1. Ca3Ru2Au (P4/mmm): r²SCAN density of states N(E) averaged over approximately E_F ± 0.2 eV 0.536 states/eV per atom, spin polarization near the Fermi level 3.06 %, largest local spin magnetic moment μ_spin 1.241 μB
2. BaS3 (barium trisulfide) (Aea2), +2.4% uniaxial strain along [010]: r²SCAN lattice parameter along the a axis 6.963 angstrom, unit-cell parameter b 8.837 angstrom, lattice parameter c 7.461 angstrom, mass density 3.378 g/cm3, mean nearest-neighbour distance 2.343 angstrom, smallest first-neighbour distance of barium 3.137 angstrom [lab value: unstrained BaS3 (P-421m): density = 3.94 g/cm³ (single crystal, X-ray density, X-ray diffraction)]
3. YSc4InN6 (Pm): r²SCAN atomic volume 12 A^3/atom
4. KMgBN2 (I-4m2): evGW@r2SCAN computed minimum direct band gap 3.618 eV
5. antiperovskite Cr3PtN: r²SCAN (remark: not the ground state; doubtful) heat of formation -0.2 eV atom⁻¹
6. Pd4Si (Cmmm): optPBE-vdW atomic volume 16 A^3/atom
7. Ti3RhZn2 (P4mm): HSE06 density of states N(E) averaged over approximately E_F ± 0.2 eV 0.419 states/eV per atom
8. MgAcSnBr (R-3m): RS-DDH computed bandgap 1.1 eV
9. ScBiO3 (Cc), +3% biaxial strain in the (100) plane, other dimensions held: r²SCAN energy difference ΔE with respect to the unstrained lattice 16.38 meV atom⁻¹, average in-plane stress (tensile positive) 5.883 GPa
10. LuAlO3 (LuAP) (P2_1/m): MACE-MPA-0 (machine-learned potential) lowest zone-center optical phonon frequency (negative if imaginary) 76.30 cm-1
11. MgSc2Pt2 (Immm): PET-OMat-S (machine-learned potential) lowest zone-center optical phonon frequency (negative if imaginary) 90.44 cm-1
12. Al3Zr (zirconium trialuminide) (P4/mmm): r2SCAN-L density of states N(E) averaged over approximately E_F ± 0.2 eV 0.726 states/eV per atom, average v_F 4.309 10⁵ m/s